Simulation summary

rev-vdW-DF2 run on SiHCl* → SiCl* + H* on Si/Ti-terminated Ti5Si3(0001) (remark: not checked against measurements; the program warned about an electronic state) finished: reaction energy relative to isolated adsorbed species, without coadsorbate interactions = -0.52 eV
rev-vdW-DF2 run on dissociation of adsorbed SiClF3 into adsorbed SiClF2 and an adsorbed F atom on Ni-terminated δ-Ni2Si(100) (axes b < a < c) (remark: not checked against measurements) finished: reaction energy relative to isolated adsorbed species, without coadsorbate interactions = -0.42 eV
optB88-vdW//r²SCAN+rVV10 run on clean Ru(0001), reaction HfCp(NMe2)3 → C11H22HfN3* + H* (by C-H scission; HfCp(NMe2)3 = (cyclopentadienyl)tris(dimethylamido)hafnium) at a full inhibitor layer of 1,3-dimethylimidazol-2-ylidene (bound by IMe → C5H7N2* + ½ H2; 3.8 per nm²), less one molecule per cell,, 1.57 nm² periodic slab model (remark: not checked against measurements; a product has no bond to the surface, and might desorb) finished: reaction energy to the adsorbed products, relative to the separated reactants = -0.09 eV
RPBE//rev-vdW-DF2 run on *MoOF4 → *MoF4 + *O over Mo(110) (remark: this method puts whole depositions too far uphill) finished: reaction energy relative to isolated adsorbed species, without coadsorbate interactions = -0.93 eV
r²SCAN+rVV10//rev-vdW-DF2 run on reaction Ni(iPr-amd)2* + H* → Ni(iPr-amd)* + HiPr-amd* on Ni/Si-terminated NiSi(111), HiPr-amd: N,N'-diisopropylacetamidine, iPr-amd: N,N'-diisopropylacetamidinate (remark: this method puts whole depositions too far uphill) finished: reaction energy relative to isolated adsorbed species, without coadsorbate interactions = -2.43 eV
r²SCAN+rVV10 run on Si(100)-(2×1) slab fully H-capped at the dimers, one H per dimer atom, etch step (*Si)2(*SiH)SiF + HF(g) + HF(g) → (*Si)2SiF2 + *SiH2 + HF(g) (HF breaking the Si-Si dimer bond, with a second HF as the proton's relay), in-plane supercell area: 1.18 nm2 (remark: not checked against measurements; other bonds change too) finished: reaction energy from the separated reactants to the adsorbed products, before desorption = 0.06 eV
optB88-vdW//rev-vdW-DF2 run on Ir(CH2CHCH2)(CO)* dissociation into Ir(CH2CHCH2)* and CO* on Ir(111) (remark: this method puts whole depositions too far uphill) finished: reaction energy relative to isolated adsorbed species, without coadsorbate interactions = -0.18 eV
ωB97M-V//r²SCAN+rVV10 run on methylated amorphous SiO2 (a model of SiOCH), with 2.8 Si-CH3 and 1.4 OH per nm², reaction Hhfac → hfac* + H* (by O-H scission, opening one of the surface's Si-O bonds; Hhfac = hexafluoroacetylacetone (enol)), 1.45 nm² cell (remark: not checked against measurements; one patch of a glass that a learned potential made; the slab may have a lower form) finished: reaction energy to the adsorbed products, relative to the separated reactants = 0.08 eV
optB88-vdW//r²SCAN+rVV10 run on bare Cu(111), reaction Co(CO)3(NO) → Co(CO)3* + NO*, 0.88 nm² cell (remark: not checked against measurements; a structure isn't fully relaxed) finished: reaction energy to the adsorbed products, relative to the separated reactants = -0.83 eV
rev-vdW-DF2 run on reaction Ta((CH3)3CN)(N(CH3)2)3* + H* → Ta((CH3)3CN)(N(CH3)2)2* + HN(CH3)2* on Al-terminated Al3Ta(110) (remark: this method puts whole depositions too far uphill) finished: reaction energy relative to isolated adsorbed species, without coadsorbate interactions = -0.64 eV
PBE0-D3(BJ) on r²SCAN+rVV10 geometries run on non-crystalline GeS2, reaction Ge-S + HF → Ge-F + H-S of one molecule with one Ge-S bond, at a typical Ge–S–Ge linkage of 82°, breaking bond 2.26 Å, target Ge bonded to 4 S, leaving S to 2 Ge (remark: the same calculation in r2SCAN+rVV10 missed its lab check on reaction energies; a learned potential made the glass) finished: ΔrE relative to the infinitely separated molecule and glass, negative if exoergic = 0.00 eV
r²SCAN+rVV10//rev-vdW-DF2 run on elementary step SiCl2F2* → SiCl2F* + F* on the Si-terminated (011) surface of PtSi (axes b < a < c) (remark: not checked against measurements) finished: reaction energy relative to isolated adsorbed species, without coadsorbate interactions = -1.41 eV
optB88-vdW//rev-vdW-DF2 run on OH* dissociation to H* and O* on the Rh(111) surface (remark: not checked against measurements) finished: reaction energy relative to isolated adsorbed species, without coadsorbate interactions = -0.25 eV
optB88-vdW//rev-vdW-DF2 run on Mo(HCl)(NH)Cl2* dissociation to Mo(NH)Cl2* + HCl* on β-Mo2N(001) (Mo/N termination) (remark: this method puts whole depositions too far uphill) finished: reaction energy relative to isolated adsorbed species, without coadsorbate interactions = -0.10 eV
rev-vdW-DF2 run on CH2NH2(ads) → CH2(ads) + NH2(ads) on mixed-terminated (Al/Ni) NiAl(110) (remark: not checked against measurements) finished: reaction energy relative to isolated adsorbed species, without coadsorbate interactions = 0.14 eV
RPBE//rev-vdW-DF2 run on reaction Al(N(CH3)2)2I* → Al(N(CH3)2)I* + N(CH3)2* on Al-terminated θ-CuAl2(001) (remark: this method puts whole depositions too far uphill) finished: reaction energy relative to isolated adsorbed species, without coadsorbate interactions = 0.04 eV